DFT results

barium squarate (BaC4O4) (#141)
functional: MS0
remark: doubtful
harmonic average of the effective mass of holes over crystal directions: 3.007 m_e

BaHfV2O8 (#164)
functional: PBEsol
remark: doubtful
harmonic average of the effective mass of holes over crystal directions: 2.126 m_e

lead tetroxide (Pb3O4) (#55), -1% isotropic strain within the (001) plane
functional: optB88-vdW
harmonic average of the effective mass of holes over crystal directions: 0.680 m_e

InAl4P4Sb (#160), ε_biax = +3% in the (0001) plane, all other strains zero
functional: PBEsol
harmonic average of the effective mass of holes over crystal directions: 0.262 m_e
elastic strain energy: 21.36 meV atom⁻¹
average in-plane normal stress (+ tensile, − compressive): 4.670 GPa

MgIn2SiN4 (#121)
functional: TASK
harmonic average of the effective mass of holes over crystal directions: 1.161 m_e

C12H12S4 (#14), under 2 GPa
functional: optB88-vdW
harmonic average of the effective mass of holes over crystal directions: 0.744 m_e

B2SbAs (#115)
functional: mBJ
harmonic average of the effective mass of holes over crystal directions: 0.263 m_e

Sr2YO3F (#129)
functional: PBEsol
harmonic average of the effective mass of holes over crystal directions: 1.067 m_e

PN2Cl5 (#1), under 1.5 GPa
functional: r²SCAN+D4
harmonic average of the effective mass of holes over crystal directions: 3.769 m_e

Li2PbSnS2Se2 (#3), P2 atomic arrangement with 44% mixed pairs
functional: r²SCAN
harmonic average of the effective mass of holes over crystal directions: 0.685 m_e
energy relative to the ordered C2 structure: 5.278 meV atom⁻¹

Li2TaNbO6 (#146)
functional: r²SCAN
harmonic average of the effective mass of holes over crystal directions: 1.920 m_e

Ba2PbTiO6 (#225), +1% isotropic strain within the (001) plane
functional: GLLB-SC
remark: doubtful
harmonic average of the effective mass of holes over crystal directions: 1.563 m_e

KInS (Cmcm)
functional: MVS
harmonic average of the effective mass of holes over crystal directions: 0.211 m_e

Sb4SSe3Te2 (#160), ε_biax = -3% in the (0001) plane, all other strains zero
functional: r²SCAN+rVV10
remark: doubtful: the gap is so narrow that the bands may be inverted
harmonic average of the effective mass of holes over crystal directions: 0.397 m_e

Cd5Hg2S6Se (#160)
functional: r²SCAN
harmonic average of the effective mass of holes over crystal directions: 0.249 m_e

Pb2AlTaO6 (#123)
functional: r²SCAN+SOC
harmonic average of the effective mass of holes over crystal directions: 0.489 m_e

KAgHgS2 (#12)
functional: HLE16
remark: doubtful
harmonic average of the effective mass of holes over crystal directions: 0.744 m_e

H4MnAs3NS6 (#146), +0.75% isotropic strain within the (0001) plane
functional: r²SCAN+rVV10
harmonic average of the effective mass of holes over crystal directions: 1.857 m_e
maximum spin magnetic moment on a single atom: 4.426 μB
elastic strain energy: 0.486 meV atom⁻¹
average in-plane normal stress (+ tensile, − compressive): 0.573 GPa

1T-hafnium disulphide, +1% strain applied along the [0001] axis
functional: TASK
harmonic average of the effective mass of holes over crystal directions: 0.945 m_e

ZrMoWO8 (#8), +1.5% strain along [010], no Poisson relaxation
functional: GLLB-SC
remark: doubtful
harmonic average of the effective mass of holes over crystal directions: 2.524 m_e

C7H9NO2S (P1), at 1 GPa
functional: r²SCAN+D3(BJ)
remark: doubtful: the cell isn't fully relaxed
harmonic average of the effective mass of holes over crystal directions: 2.747 m_e

C10H4O2S4 (#2)
functional: r²SCAN+rVV10
harmonic average of the effective mass of holes over crystal directions: 3.033 m_e

Rb2VI5Br (I4mm)
functional: r²SCAN
remark: doubtful: the gap is so narrow that the bands may be inverted
harmonic average of the effective mass of holes over crystal directions: 1.070 m_e

CsGaSe3 (Cc)
functional: AK13
harmonic average of the effective mass of holes over crystal directions: 3.346 m_e

Li2SiSeO6 (#146)
functional: mBEEF
harmonic average of the effective mass of holes over crystal directions: 3.094 m_e

Cs2InCl5 (#123)
functional: TPSS
remark: doubtful
harmonic average of the effective mass of holes over crystal directions: 1.999 m_e

barium metasilicate (BaSiO3) (#221), cell parameters taken from SrSiO3
functional: MS2
harmonic average of the effective mass of holes over crystal directions: 0.661 m_e

Ca2SeF2 (#164)
functional: r²SCAN
remark: doubtful
harmonic average of the effective mass of holes over crystal directions: 0.901 m_e

C4H12Si (Pnma)
functional: LDA
harmonic average of the effective mass of holes over crystal directions: 2.018 m_e

C4H10N2O2 (#62), +1.6% isotropic strain within the (100) plane
functional: r²SCAN+D4
harmonic average of the effective mass of holes over crystal directions: 3.350 m_e
elastic strain energy: 0.670 meV atom⁻¹
average in-plane normal stress (+ tensile, − compressive): 0.740 GPa

C8H18N2Te4 (#12)
functional: r²SCAN+rVV10
harmonic average of the effective mass of holes over crystal directions: 1.224 m_e

Cd3AsCl3 (#6)
functional: PBEsol
harmonic average of the effective mass of holes over crystal directions: 0.234 m_e
G_VRH: 6.43 GPa
polycrystalline Young's modulus (Hill): 17.05 GPa
ν_VRH: 0.326
longitudinal acoustic velocity (polycrystalline average): 2.527 km s⁻¹